1. gaseous Nb(NtBu)H, name: (tert-butylimido)hydridoniobium: ωB97M-V//ωB97X-D3(BJ) Nb 4d share of the orbital emptied by vertical ionization 54 %, Nb 5s share of the orbital emptied by vertical ionization 40 %, share of the orbital emptied by vertical ionization that lies outside the free atoms' occupied shells 4 %, root-mean-square radius of the orbital emptied by vertical ionization 1.7 Å